| compound | symmetry | case | functional | result |
|---|---|---|---|---|
| Co₃CuInSn | P3m1, trigonal | - | N12 | density of states within about 0.2 eV of the Fermi level 0.593 states/eV per atom |
| Al₂CuInO₅ | P3m1, trigonal | - | r2SCAN+rVV10 | density of states within about 0.2 eV of the Fermi level 0.406 states/eV per atom; spin polarisation near the Fermi level -68.11 %; largest spin moment on one atom 0.109 μB |
| VPSe | Immm, orthorhombic | biaxial ε_∥ = +1.5%, (001) plane | DFT-PBEsol | density of states within about 0.2 eV of the Fermi level 0.817 states/eV per atom; spin polarisation near the Fermi level 17.23 %; largest spin moment on one atom 0.314 μB; energy relative to the unstrained cell 5.567 meV/atom; mean in-plane stress, positive in tension 3.881 GPa |
| 1T-TaS₂ | - | +2% strain applied along the [112̄0] axis | rVV10 | density of states within about 0.2 eV of the Fermi level 0.546 states/eV per atom; mean Fermi velocity 4.983 10⁵ m/s |